According to GGA-PBEsol, Co-site Ir (Ir_Co) in ScRu2CoGa4 in R-3m, rhombohedral (1-in-4 replacement) has an energy of substitution of -0.27 eV.
According to GGA-PBEsol, As-site Sb (Sb_As) in scheelite-type LaAsO4 (1-in-10 replacement) (remark: doubtful: two programs disagree under PBEsol) has an energy of substitution of 0.60 eV.
According to SCAN, Sb3As in R-3m has a mean atomic volume of 28.5 Å3/atom.
According to GGA-PBEsol, the (11-20) surface of FeCo3Pd2 in P3m1 (5.2 Å film) has a surface energy of 2.20 J/m².
At the rMGGAC level, N-site C (C_N) (next to 4 Ga) in Ga3AlN2P2 in R3m, rhombohedral (doped with 25% carbon) shows a N(E) within ~0.4 eV of E_F of 0.143 states/eV per atom.
At the r²SCAN level, Mo-site Co (Co_Mo) in scheelite-type CaMoO4 in I41/a, tetragonal (1-in-4 replacement) shows a net spin magnetic moment per cell of 3 μ_B and a largest local spin magnetic moment μ_spin of 1.662 μ_B.
According to GGA-PBEsol, YFeAl4 in Pmma, orthorhombic has a mean atomic volume of 16.8 Å3/atom.
According to HSE, the BaIr2B2(101) surface in I4/mmm, tetragonal (7.4-Å-thick slab) has a work function of 4.34 eV.
According to HSE12s, V2AuS4 in Imm2 has a N(E) within ~0.2 eV of E_F of 0.548 states/eV per atom.
At the r²SCAN level, the YRhPO(100) surface in P4/nmm, tetragonal (7.8-Å-thick slab) shows a calculated electronic band gap of 0.00 eV.
According to GGA-PBEsol, TiMnSb in Pnma, orthorhombic has a net spin moment of 0.67 Bohr magnetons per atom.
At the r²SCAN level, Lu4Te3S3O in C2, monoclinic (remark: doubtful: the cell and its end members may not have kept one structure) shows a ΔH_mix relative to Lu4Te3S4 (C2/m) and Lu4Te3O4 (C2/m) of 76.61 meV/atom.
According to r²SCAN+SOC, In-site Mg (Mg_In) in Cu3Au-type Pt3In (1-in-8 replacement) has an energy of substitution of -0.71 eV.
According to GGA-PBEsol, the Ca3AuIn3Ge2(10-10) surface in P-62m, hexagonal (12.7-Å-thick slab) has a surface energy of 0.87 J/m².
According to HSE, the FeGeO3 clinopyroxene(001) surface (10.0-Å-thick slab) has a calculated electronic band gap of 1.78 eV.
At the HSE level, the (010) surface of RuSb in Pnma (5.7 Å film) shows a calculated electronic band gap of 0.00 eV. In the lab, bulk RuSb (Pnma) shows a band gap of 0 eV (a metal, no gap).
According to optB88-vdW, a (100) film of V4N3 (about 8 Å thick) has a work function of 3.80 eV.
According to r²SCAN, the CoAu3Cu2Sn6(100) surface in C2/m, monoclinic (19.4-Å-thick slab) has an average nearest-neighbor distance ⟨d_NN⟩ of 2.635 Å, a slab thickness between the outermost nuclei of 18.27 Å and a shortest interatomic distance of 2.530 Å.
At the r²SCAN+D3(BJ) level, Ta2Mo2SSe6I in Cm (middle pair) shows a pair interaction energy (negative = attractive) of 0.103 eV.
According to GGA-PBEsol, the (11-20) surface of kotulskite (PdTe) in P63/mmc, hexagonal (12.5-Å-thick slab) has a N(E) within ~0.2 eV of E_F of 0.458 states/eV per atom.
At the HSE level, the La2PtAs2(10-10) surface in P63/mmc, hexagonal (15.0-Å-thick slab) shows a calculated electronic band gap of 0.00 eV.
At the HSE level, Mg-site Li (Li_Mg) in MgPt3O6 in Cmmm, orthorhombic (1-in-4 replacement) shows a calculated largest energy gap near the Fermi level of 1.614 eV and a calculated HOMO-LUMO gap of 0.000 eV.
At the r²SCAN+D3(BJ) level, K6ZnCdH10 in I-42m, tetragonal shows a hole effective mass (harmonic mean over directions) of 2.032 m0.
At the PET-MAD-S 1.6 (machine-learned potential) level, Y3GaAl3N7 in Cm, monoclinic shows a Debye temperature from elastic constants of 443.1 K.